CaCuSi3 (I4mm)
functional: GGA-PBEsol
remark: without LO-TO splitting
maximum zone-center phonon frequency (no LO-TO splitting): 396 cm^-1

CsLi2F3 (Immm)
functional: r2SCAN meta-GGA
remark: without LO-TO splitting
maximum zone-center phonon frequency (no LO-TO splitting): 436 cm^-1

CuGaSeTe (#24), biaxially strained by +2.4% in the (100) plane
functional: PET-OMat-S+D3(BJ) (machine-learned potential)
remark: without LO-TO splitting
maximum zone-center phonon frequency (no LO-TO splitting): 219 cm^-1

orthorhombic PtSi (#62)
functional: SevenNet-l3i5 (machine-learned potential)
remark: without LO-TO splitting
maximum zone-center phonon frequency (no LO-TO splitting): 362 cm^-1

O5SeTi6 (#189), (10-10) biaxial strain, ε_∥ = +2%, ε_⊥ = 0
functional: r2SCAN meta-GGA
remark: without LO-TO splitting
maximum zone-center phonon frequency (no LO-TO splitting): 443 cm^-1

Cd3HgTe4 (R3m), +1.5% uniaxial strain along [1-100]
functional: Stillinger-Weber (force field)
remark: without LO-TO splitting
maximum zone-center phonon frequency (no LO-TO splitting): 201 cm^-1

Cu2Al2SeSTe2 (C2), +3% uniaxial strain along [010], other dimensions held
functional: r2SCAN meta-GGA
remark: without LO-TO splitting
maximum zone-center phonon frequency (no LO-TO splitting): 369 cm^-1

beta-CuPd
functional: r2SCAN meta-GGA
remark: without LO-TO splitting
maximum zone-center phonon frequency (no LO-TO splitting): 215 cm^-1